Formula	Space group	Case	Functional	Result
La5Sn3	#140	(1 1 0) surface, top layer a half-occupied layer of La, then Sn and, on the other side, top layer a half-occupied layer of La, then La2Sn2	r2SCAN	mean surface energy γ 0.97 J/m²; azimuthally averaged mean surface stress (tensile > 0) 0.9 N/m
BaAlSiH	P3m1	(10-11) surface, ending in H over Al and, on the other side, ending in Si over Ba	r2SCAN	mean surface energy γ 1.08 J/m²; azimuthally averaged mean surface stress (tensile > 0) 0.5 N/m
AgCrHfS4	#74	(0 0 1) surface, top layer 2 S, then 2 Hf and, on the other side, top layer Ag, then Cr2S4	r2SCAN	mean surface energy γ 0.64 J/m²; E − E_VBM of occupied surface states 0.42 eV; azimuthally averaged mean surface stress (tensile > 0) 0.4 N/m
D8m W5Si3	-	(1 1 0) surface, top layer 2 Si, then 2 W and, on the other side, top layer 2 W, then Si	r2SCAN	mean surface energy γ 2.44 J/m²; azimuthally averaged mean surface stress (tensile > 0) 4.5 N/m